| Compound | Case | Theory | Remark | Ti 2p3/2 core-level binding energy (CLBE, from the surface's pre-adsorption vacuum level, aligned to one measured peak) [eV] |
|---|---|---|---|---|
| clean anatase-TiO2(101) slab | surface Ti atom (bonded to 5 O, and to Cl of the adsorbate; 0.7 Å below the adsorbate-free surface's top heavy atom; one of 2 alike) beside intact adsorbed AlCl3, adsorbed at a surface density of 0.86 × 10¹⁴ per cm² | r²SCAN ΔSCF on r²SCAN+rVV10 geometries | its lab check passed, but had no case like this; its calibration, in a metal, may not carry over; less sure for a transition metal in a compound | 463.35 |